Simulation summary

r²SCAN+D3(BJ) gives ordered GaSb$_{0.875}$P$_{0.125}$ (P3m1, no. 156) (remark: doubtful: it includes the strain energy of another functional's geometry) a GaP–GaSb mixing energy (P63mc endmembers as reference) of 24.32 meV/atom.